Simulation summary

MnNi$_3$Co (I4mm) was studied in DFT (PBEsol), where its density of states within about 0.2 eV of the Fermi level equals 1.317 states/eV per atom, its spin polarisation near the Fermi level equals -47.36 % and its largest spin moment on one atom equals 3.188 μB.

Within HSE06 hybrid DFT, Zr$_2$CoNi$_3$Ge$_3$ (Amm2) (-1% equibiaxial strain in (001)) is found to have a density of states within about 0.2 eV of the Fermi level of 0.412 states/eV per atom, an energy relative to the unstrained cell of 3.248 meV/atom and a mean in-plane stress, positive in tension of -3.791 GPa.

Within r2SCAN meta-GGA, Li$_3$AuZn (C2/c) (with the lattice vectors of Pd$_3$AuZn) is found to have a density of states within about 0.2 eV of the Fermi level of 0.315 states/eV per atom.

Within MS-B86bl, Cs$_2$CrBr$_6$ (Fm$\bar{3}$m) (+2% [110] uniaxial strain) is found to have a density of states within about 0.2 eV of the Fermi level of 1.610 states/eV per atom, a spin polarisation near the Fermi level of 52.86 % and a largest spin moment on one atom of 2.810 μB.

ordered Ge$_{1.5}$Si$_{1.5}$C$_2$ (Imm2) ([010]–[100] shear strain: +2.25%) was studied in r2SCAN+D3(BJ), where its density of states within about 0.2 eV of the Fermi level equals 0.116 states/eV per atom.

Within r2SCAN+D3(BJ), VW2S6 (Cm) (remark: doubtful: the average over energy may be far from the value at the Fermi level itself, and can even change the other way) is found to have a density of states within about 0.2 eV of the Fermi level of 0.344 states/eV per atom.

Within DFT-LDA, PtPd$_2$Tl (P4/mmm) is found to have a density of states within about 0.2 eV of the Fermi level of 0.869 states/eV per atom and a mean Fermi velocity of 3.408 10⁵ m/s.

MnFeGe (Pmmn) (+0.8% equibiaxial strain in (001)) was studied in optB88-vdW, where its density of states within about 0.2 eV of the Fermi level equals 0.589 states/eV per atom, its spin polarisation near the Fermi level equals -42.98 % and its largest spin moment on one atom equals 2.786 μB.

Cd$_2$LaRh (Cmcm) was studied in DFT (PBEsol), where its density of states within about 0.2 eV of the Fermi level equals 0.549 states/eV per atom.

Within TPSS, ScPb2VO6 (P4/mmm) is found to have a density of states within about 0.2 eV of the Fermi level of 0.058 states/eV per atom.

Within SCAN+rVV10, PdCuAuIn (Pmmm) (under 3 GPa) is found to have a density of states within about 0.2 eV of the Fermi level of 0.356 states/eV per atom and a mean Fermi velocity of 7.857 10⁵ m/s.

Within HISS, Nb$_6$FeSb$_2$ (P$\bar{6}$2m) is found to have a density of states within about 0.2 eV of the Fermi level of 0.449 states/eV per atom.

RhCu$_3$ (I4/mmm) ([100]–[001] shear strain: +2.4%) was studied in r2SCAN meta-GGA, where its density of states within about 0.2 eV of the Fermi level equals 0.592 states/eV per atom, its mean Fermi velocity equals 2.263 10⁵ m/s, its energy relative to the unstrained cell equals 2.163 meV/atom and its shear stress equals 2.338 GPa.

Within AM05, ScAlSi$_2$ (P$\bar{3}$m1) is found to have a density of states within about 0.2 eV of the Fermi level of 0.297 states/eV per atom.

La$_3$IrNi$_2$Pb$_3$ (P$\bar{6}$2m) (-1.5% equibiaxial strain in (0001)) was studied in r2SCAN-L, where its density of states within about 0.2 eV of the Fermi level equals 0.493 states/eV per atom.

NaSn2As2 (R-3m) was studied in DFT-LDA, where its density of states within about 0.2 eV of the Fermi level equals 0.336 states/eV per atom.

Zn$_6$CAs$_2$ (P$\bar{3}$1m) (under 10 GPa) was studied in HSE03, where its density of states within about 0.2 eV of the Fermi level equals 0.157 states/eV per atom.

Within r2SCAN meta-GGA, CeCoAs$_2$ (P4/nmm) (with the lattice vectors of CePdAs$_2$) is found to have a density of states within about 0.2 eV of the Fermi level of 1.232 states/eV per atom, a spin polarisation near the Fermi level of 44.76 % and a largest spin moment on one atom of 0.890 μB.

Within r2SCAN meta-GGA, MoCo$_7$ (P$\bar{6}$m2) (remark: doubtful) is found to have a density of states within about 0.2 eV of the Fermi level of 1.062 states/eV per atom, a spin polarisation near the Fermi level of -26.70 %, a shear modulus (Hill average) of 84.11 GPa, a Young's modulus (Hill average) of 222.2 GPa, an elastic constant C11 of 355.9 GPa and an elastic constant C12 of 202.5 GPa.

Within OFR2, Hf$_3$SSe$_2$Te$_3$ (P3m1) (-0.8% equibiaxial strain in (0001)) is found to have a density of states within about 0.2 eV of the Fermi level of 0.200 states/eV per atom.

HfTi$_2$Cr$_2$N$_5$ (R3m) (+2.4% equibiaxial strain in (0001)) was studied in optB86b-vdW, where its density of states within about 0.2 eV of the Fermi level equals 0.345 states/eV per atom, its spin polarisation near the Fermi level equals -7.73 % and its largest spin moment on one atom equals 2.598 μB.

Within WC, FePd$_2$Ni (P2/m) is found to have a density of states within about 0.2 eV of the Fermi level of 0.974 states/eV per atom, a mean Fermi velocity of 3.038 10⁵ m/s, a spin polarisation near the Fermi level of -69.65 % and a largest spin moment on one atom of 3.084 μB.

Within SCAN, ZrNbSi$_2$Bi$_2$ (P4mm) (-2.4% [001] uniaxial strain) (remark: doubtful) is found to have a density of states within about 0.2 eV of the Fermi level of 0.320 states/eV per atom.

W$_2$RuCo$_5$ (Amm2) (-1.5% [010] uniaxial strain) was studied in DFT (PBEsol), where its density of states within about 0.2 eV of the Fermi level equals 0.881 states/eV per atom, its energy relative to the unstrained cell equals 3.850 meV/atom and its uniaxial stress, positive in tension equals -7.153 GPa.

IrRu$_4$Ag$_3$ (P3m1) was studied in DFT (PBEsol), where its density of states within about 0.2 eV of the Fermi level equals 0.715 states/eV per atom.

Within DFT (PBEsol), BaCuPb2 (Cmcm) (on the lattice of BaCuSn2) is found to have a density of states within about 0.2 eV of the Fermi level of 0.446 states/eV per atom.

Within DFT (PBEsol), Ti$_2$W$_5$ (C2/m) (uniaxial ε_[010] = +1.6%, ε$_⊥$ = 0) is found to have a density of states within about 0.2 eV of the Fermi level of 0.801 states/eV per atom, an energy relative to the unstrained cell of 4.722 meV/atom and a uniaxial stress, positive in tension of 6.313 GPa.

Within N12, Au$_2$In$_3$Sb$_2$ (Fmm2) is found to have a density of states within about 0.2 eV of the Fermi level of 0.424 states/eV per atom.

EuRu$_2$SiP (I4mm) was studied in TASK, where its density of states within about 0.2 eV of the Fermi level equals 0.760 states/eV per atom, its spin polarisation near the Fermi level equals 50.48 % and its largest spin moment on one atom equals 6.457 μB.

Within SCAN+rVV10, AuZn$_5$ (Cmmm) is found to have a density of states within about 0.2 eV of the Fermi level of 0.240 states/eV per atom.

Ni$_5$GaP (P4/mmm) (-1.6% equibiaxial strain in (100)) was studied in SCAN+rVV10, where its density of states within about 0.2 eV of the Fermi level equals 0.167 states/eV per atom.

Ag$_3$Pd$_3$Sn$_2$ (R3m) ([0001]–[1$\bar{1}$00] shear strain: +4.5%) was studied in r2SCAN meta-GGA, where its density of states within about 0.2 eV of the Fermi level equals 0.307 states/eV per atom, its energy relative to the unstrained cell equals 2.316 meV/atom and its shear stress equals 0.953 GPa.